First-principles data

- amorphous In-Zn-O with In:Zn = 1:5, nearest metal to an H on metal at an O vacancy holding two H (charge +2): r²SCAN (remark: such values missed their lab check; a learned potential made the glass; some sites include a lasting rearrangement of the glass) mean absolute ⁶⁷Zn NQCC (C_Q) across 5 sites where that atom is Zn 13.5 MHz, 5-site minimum of the magnitude of C_Q = eQV_zz/h for Zn-67 where the atom in question is Zn 6.3 MHz, ⁶⁷Zn NMR quadrupolar coupling magnitude abs(C_Q), highest of 5 Zn sites 22.6 MHz, 1σ spread in the magnitude of C_Q(⁶⁷Zn) across 5 Zn sites 6.0 MHz
- a-In–Ga–Zn–O with cation ratio In:Ga:Zn = 1:1:4, metal with a share of the trapped electrons at interstitial H (charge -1; with two electrons trapped on metals): HSE06 on r2SCAN geometries (remark: such values missed their lab check; a learned potential made the glass; most sites may ionize in a larger cell; most sites include a lasting rearrangement of the glass; most sites are probably less stable than at charge +1) mean absolute ⁶⁷Zn NQCC (C_Q) across 15 sites where that atom is Zn 18.4 MHz, 15-site minimum of the magnitude of C_Q = eQV_zz/h for Zn-67 where the atom in question is Zn 12.2 MHz, ⁶⁷Zn NMR quadrupolar coupling magnitude abs(C_Q), highest of 15 Zn sites 31.9 MHz, 1σ spread in the magnitude of C_Q(⁶⁷Zn) across 15 Zn sites 6.0 MHz
- amorphous Ga-Zn-O with Ga:Zn = 1:5, nearest metal to an H on metal at interstitial H (charge -1): LAK on r2SCAN geometries (remark: such values missed their lab check; a learned potential made the glass; some sites include a lasting rearrangement of the glass; most sites probably have a lower form) mean absolute ⁶⁷Zn NQCC (C_Q) across 26 sites where that atom is Zn 20.3 MHz, 26-site minimum of the magnitude of C_Q = eQV_zz/h for Zn-67 where the atom in question is Zn 4.3 MHz, ⁶⁷Zn NMR quadrupolar coupling magnitude abs(C_Q), highest of 26 Zn sites 41.4 MHz, 1σ spread in the magnitude of C_Q(⁶⁷Zn) across 26 Zn sites 9.1 MHz, average of abs(C_Q) for zinc-67 over the 23 sites where it is bound to 3 O and 1 H 21.0 MHz, average of abs(C_Q) for zinc-67 over the 3 sites where it is bound to 4 O and 1 H 14.7 MHz
- a-In–Ga–Zn–O with cation ratio In:Ga:Zn = 4:1:1, metal atom (of those within 4 Å) whose 1s level changes most at interstitial H (charge +1): LAK on r2SCAN geometries (remark: such values missed their lab check; a learned potential made the glass; some sites include a lasting rearrangement of the glass) mean absolute ⁶⁷Zn NQCC (C_Q) across 4 sites where that atom is Zn 23.7 MHz, 4-site minimum of the magnitude of C_Q = eQV_zz/h for Zn-67 where the atom in question is Zn 15.0 MHz, ⁶⁷Zn NMR quadrupolar coupling magnitude abs(C_Q), highest of 4 Zn sites 28.8 MHz, 1σ spread in the magnitude of C_Q(⁶⁷Zn) across 4 Zn sites 6.1 MHz
- amorphous Ga-Zn-O with Ga:Zn = 5:1, nearest metal to an H on metal at an O vacancy holding one H (charge -1; with two electrons trapped on metals): HSE06 on r2SCAN geometries (remark: such values missed their lab check; a learned potential made the glass) mean absolute ⁶⁷Zn NQCC (C_Q) across 4 sites where that atom is Zn 22.7 MHz, 4-site minimum of the magnitude of C_Q = eQV_zz/h for Zn-67 where the atom in question is Zn 14.1 MHz, ⁶⁷Zn NMR quadrupolar coupling magnitude abs(C_Q), highest of 4 Zn sites 29.2 MHz, 1σ spread in the magnitude of C_Q(⁶⁷Zn) across 4 Zn sites 7.2 MHz
- amorphous Ga-Zn-O with Ga:Zn = 1:1, nearest metal to an H on metal at interstitial H (charge -1): LAK on r2SCAN geometries (remark: such values missed their lab check; a learned potential made the glass; some sites aren't minima in HSE06; some sites include a lasting rearrangement of the glass; most sites probably have a lower form) mean absolute ⁶⁷Zn NQCC (C_Q) across 25 sites where that atom is Zn 23.4 MHz, 25-site minimum of the magnitude of C_Q = eQV_zz/h for Zn-67 where the atom in question is Zn 13.1 MHz, ⁶⁷Zn NMR quadrupolar coupling magnitude abs(C_Q), highest of 25 Zn sites 35.7 MHz, 1σ spread in the magnitude of C_Q(⁶⁷Zn) across 25 Zn sites 6.0 MHz, average of abs(C_Q) for zinc-67 over the 17 sites where it is bound to 3 O and 1 H 24.1 MHz, average of abs(C_Q) for zinc-67 over the 8 sites where it is bound to 4 O and 1 H 21.8 MHz
- a-In–Ga–Zn–O with cation ratio In:Ga:Zn = 3:1:2, nearest metal to an H on metal at interstitial H (charge -1): LAK on r2SCAN geometries (remark: such values missed their lab check; a learned potential made the glass; some sites aren't minima in HSE06; some sites include a lasting rearrangement of the glass; most sites probably have a lower form) mean absolute ⁶⁷Zn NQCC (C_Q) across 13 sites where that atom is Zn 15.2 MHz, 13-site minimum of the magnitude of C_Q = eQV_zz/h for Zn-67 where the atom in question is Zn 10.3 MHz, ⁶⁷Zn NMR quadrupolar coupling magnitude abs(C_Q), highest of 13 Zn sites 24.6 MHz, 1σ spread in the magnitude of C_Q(⁶⁷Zn) across 13 Zn sites 4.8 MHz, average of abs(C_Q) for zinc-67 over the 6 sites where it is bound to 3 O and 1 H 16.0 MHz, average of abs(C_Q) for zinc-67 over the 7 sites where it is bound to 4 O and 1 H 14.6 MHz